First-principles data

1. K3NbS4 (R3m): r2SCAN meta-GGA calculated minimum direct band gap 2.53 eV
2. Sr2Zn2SbP3 (Imm2): r2SCAN meta-GGA mass per unit volume 4.79 g/cc, energy relative to the most stable decomposition products 67 meV/atom, cohesion energy 3.19 eV atom⁻¹, electronic density of states at the Fermi level N(EF) 0.02 per eV per atom
3. NaTlO2 (R-3m): r2SCAN, with polar phonons by Feynman's polaron mp* (large electron polaron) 0.319 m_0
4. Nd2Ti2O5Se2 (Cmmm): r2SCAN meta-GGA formation enthalpy -3.06 eV atom⁻¹